First-principles data

Crystal & Case & Functional & min. nonbonded d(H···S), H in adsorbate, S in surface [angstrom] & Largest Δr(Ta–N) upon adsorption [angstrom] \\
\hline
Ta(NMe2)5 adsorbed on a free monolayer of WS2 & associative (non-dissociative) adsorption at 0.72 nm⁻² & r2SCAN+rVV10 & 2.86 & 0.016 \\